Calculated properties

| formula | case | method | remark | lowest single-hop barrier (charge +1, the proton moves to another O) [eV] |
|---|---|---|---|---|
| H_i in a-InGaZnO₄ | mean over 3 sites with 3 In around the hydroxyl's O | HSE06 | a learned potential made the glass; not checked against measurements | 0.55 |